Compound & Space group & Method & Net magnetic moment [μB/atom] \\
\hline
CsV(SO4)2 & P-3 & r2SCAN+U & 0.2 \\
Am5AgS8 & I-4, tetragonal & r²SCAN & 2.1 \\
Ba8Pd2Cu & C2/m & r2SCAN+rVV10 & 0.0 \\
Ru3Mn8Mo & P3m1, trigonal & r²SCAN & 0.0 \\